Simulation summary

1. Ba$_2$CPNIBr (space group Cm), 1/1 superlattice: PET-OMat-S (machine-learned potential) Debye temperature Θ$_D$ from the average sound velocity 136.7 K
2. dinickel boride (Ni$_2$B) (space group I4/mcm): RPA@r2SCAN enthalpy of formation -0.22 eV per atom [expt.: formation enthalpy -63.8 kJ/mol, or -0.22 eV/atom (tetragonal, 298 K)]
3. CaMnO$_2$ (space group Pmmn), 4/4 superlattice: r2SCAN (remark: not the ground state) magnetic moment per atom 1.25 μB/atom
4. MnSeTe, two-dimensional crystal, 2L, parallel, top-layer Se over bottom-layer Mn: HSE03 calculated bandgap energy 0.00 eV
5. Y$_2$Pt$_2$NiPdIn$_2$ (space group P3m1), 1/1 superlattice: LDA (remark: doubtful: it includes the strain energy of another functional's geometry) enthalpy of formation -0.81 eV per atom
6. Mo$_6$RhGa (space group Pm$\bar{3}$): PBEsol DOS within ~0.4 eV of E$_F$ 0.892 states/eV per atom
7. Ti$_4$WRu$_3$ (space group P4/mmm): HSE06 mean atomic volume 14.7 Å^3/atom
8. Ru$_6$Co$_4$CuNi (space group P3m1), 1/1 superlattice: HSE06 magnetic moment per atom 0.79 μB/atom